Task: estimate the r²SCAN result for the complex formed by a N atom occupying an O lattice site and a Sr atom occupying a Hf lattice site (NO–SrHf) in monoclinic hafnium(IV) oxide [P2_1/c] (charge +3, at a 3-fold site of O, C1 symmetry, local vibrational mode: the highest of 2, mainly a stretch of O-N).
Answer: proportion of the vibrational mode's kinetic energy localised on the nitrogen of the defect 0.59, squared amplitude of the normalised mass-weighted eigenvector on one O atom at a distance of 1.25 Å from the defect N 0.37 and squared amplitude of the normalised mass-weighted eigenvector on one O atom at a distance of 1.28 Å from the defect N 0.03